{"compound": "Re3WS6Se2", "space_group": "P3m1", "method": "DFT (PBE)", "remark": "doubtful: it includes the strain energy of another functional's geometry", "W2S3Se–Re2S3Se mixing energy (P3m1 endmembers as reference) [meV atom⁻¹]": 7.626}